compound	space group	functional	remark	ΔE_mix vs. P21/c HfO2 and P21/c WO2 [meV atom⁻¹]
monoclinic HfWO4	Pc, monoclinic	DFT-PBE	doubtful: the cell and its end members may not have kept one structure	61.36